TaMoSSe$_3$ (P3m1), substitutional arsenic impurity at the sulfur site, site fraction 1/4
functional: SCAN
DOS near E$_F$ (about ±0.4 eV): 0.345 states/eV per atom

rock-salt ScN (Fm-3m)
functional: GGA-PBE
lattice parameter a: 4.518 Å
lab value: a = 4.502 Å (rocksalt)

ordered Ta$_{0.75}$Nb$_{0.25}$S$_2$ (Pmm2), neutral interstitial nitrogen, 24 atoms/cell
functional: PBE+D3(BJ)
greatest distance moved by any host atom: 0.738 Å

(110)-oriented ordered Ge$_{0.5}$Si$_{0.5}$C surface (I$\bar{4}$2d), 11.1 Å film with H-terminated surfaces
functional: r²SCAN
E$_{vac}$ − E$_{CBM}$: 2.60 eV

(100)-oriented rutile vanadium(IV) oxide surface, thickness t = 11.3 Å
functional: WC
magnetization M: 0.33 μB per atom

ordered In$_{1.5}$Al$_{0.5}$O$_3$ (R3), substitutional cadmium impurity at the indium site (site 3 of 3), site fraction 1/12
functional: MACE-MPA-0 (machine-learned potential)
substitution energy E$_{sub}$: 1.63 eV

ReO3-type tungstic oxide, substitutional fluorine impurity at the oxygen site, site fraction 1/24
functional: LAK
calculated max. energy gap near E$_F$: 0.878 eV
calculated highest occupied to lowest unoccupied eigenvalue gap: 0.000 eV
lab value: undoped WO3 (P21/c): band gap 2.6 eV (bulk)

Ti$_2$InN$_3$ (P$\bar{3}$m1), substitutional sulfur impurity at the nitrogen site (next to 3 In and 3 Ti), site fraction 1/12
functional: GGA-PBE
remark: doubtful: it includes the strain energy of another functional's geometry
substitution energy E$_{sub}$: 1.52 eV